MnTl2GeCl6 (space group R-3, #148) | PET-OMat-S (machine-learned potential) (remark: not the ground state) | energy of formation: -1.15 eV/atom
CeTi2O6 (space group P-31m), (11-20) surface, 5.1 Å film | r2SCAN | electron affinity: 5.36 eV
Fe2Te (space group P-3m1) | HSE06+D3(BJ) | net moment: 1.99 μB/atom
6H-silicon carbide (space group P6_3mc, #186), substitutional Ge on the C site (site 3 of 3), 1-in-24 replacement | SCAN+rVV10 (remark: doubtful: it includes the strain energy of another functional's geometry) | substitution energy: 5.14 eV
BiCa2O4 (space group I4_1/amd, #141) | r2SCAN | lattice constant a: 6.753 Å | lattice constant c: 9.550 Å
TiMn3Ir2Al2 (space group P-4m2), Co substituting for Mn (14-fold site), 1 in 12 | PBEsol+DMFT | largest lasting moment of a d shell in the paramagnet: 2.778 μB | largest instantaneous moment of a d shell: 3.113 μB
Zn2HgSe3 (space group Cc, #9) | OFR2 | hole mass (harmonic mean over directions): 0.139 m_e
RbSnCl3 (rubidium tin trichloride) (space group R-3, #148), neutral Rb vacancy, 30 atoms/cell | DD-RSH-CAM | computed widest gap near the Fermi level: 4.252 eV | computed gap between filled and empty levels: 1.053 eV | net spin moment of the cell: 1 μB | largest spin moment on one atom: 0.155 μB
FeCo3Ni8 (space group P-31m), (10-10) surface, 7.4 Å film | r2SCAN | net moment: 1.22 μB/atom
ordered GaTe0.25Se0.5S0.25 (space group P3m1, #156), substitutional As on the S site, 1-in-4 replacement | PET-OMat-S (machine-learned potential) (remark: doubtful: it includes the strain energy of another functional's geometry) | substitution energy: 1.12 eV
Mn2Fe5Co (space group P3m1), Zn substituting for Mn (next to 6 Fe and 6 Mn), 25% Zn | PBEsol+DMFT | largest lasting moment of a d shell in the paramagnet: 2.976 μB | largest instantaneous moment of a d shell: 3.324 μB
Co4B3 (space group C2/c, #15), neutral B vacancy (10-fold site), 42 atoms/cell | r2SCAN+rVV10 | density of states within about 0.4 eV of the Fermi level: 0.654 states/eV per atom | spin polarisation near the Fermi level: -46.15 % | net spin moment of the cell: 24.3 μB | largest spin moment on one atom: 1.325 μB
β-lutetium pyrosilicate, substitutional Ta on the Lu site, with 12.5% tantalum | mBEEF | net spin moment of the cell: 2 μB | largest spin moment on one atom: 1.448 μB
TaNiP (space group Pnma) | SOGGA | density of states within about 0.4 eV of the Fermi level: 0.341 states/eV per atom
VMg2I6 (space group P-31m, #162), freestanding sheet, 1-layer | r2SCAN+D3(BJ) (remark: doubtful) | hole mass (harmonic mean over directions): 3.002 m_e
Pt5Ru (space group Amm2, #38) | SevenNet-0 (machine-learned potential) | shear modulus (Hill average): 42.86 GPa | Young's modulus (Hill average): 121.4 GPa | highest zone-centre vibration of the computed cell: 160.3 cm⁻¹ | Poisson's ratio (Hill average): 0.416 | longitudinal speed of sound in a polycrystal: 3.939 km/s | transverse speed of sound in a polycrystal: 1.491 km/s
(110) SnNiPdZr surface (space group F-43m, #216), 6.8 Å thin film | HSE06 | density of states within about 0.2 eV of the Fermi level: 0.539 states/eV per atom
CsC2O2 (space group C2/m), neutral O vacancy, 40-atom cell, from the pure elements | MACE-MPA-0 (machine-learned potential) (remark: doubtful: it relaxed to a cell whose proportions differ from the given one's by over 8%) | defect formation energy: 4.22 eV
ordered YSc1.5Al0.5N3 (space group Pm, #6), neutral Y vacancy (site 1 of 2), pure-element reservoirs, 24-atom supercell | r2SCAN+D3(BJ) | defect formation energy: 9.18 eV
Ag8Ta (space group I4/mmm, #139) | TM | computed band gap: 0.00 eV
ReWS3Se (space group Cm, #8), freestanding sheet, 3-layer stack | r2SCAN+D3(BJ) | cleavage energy: 0.49 J/m2
Y6BS5 (space group C2/m, #12) | SevenNet-l3i5 (machine-learned potential) | lowest optical phonon at the zone centre (negative if imaginary): 104.5 cm⁻¹
GaAgAu2Ba (space group I-4m2, #119) | SCAN+rVV10 (remark: doubtful: it includes the strain energy of another functional's geometry) | energy of formation: -0.55 eV/atom
KAsSeO6 (space group P312, #149) | SevenNet-0 (machine-learned potential) | energy of formation: -1.14 eV/atom